{"formula": "ordered WS1.75Se0.25", "sg": "P3m1", "case": "(0001) plane strained biaxially by +0.5%", "xc": "PBE+D3(BJ)", "V/N [A^3/atom]": 17.9}
{"formula": "SnCdSeTe", "sg": "R3m", "xc": "rVV10", "V/N [A^3/atom]": 28.8}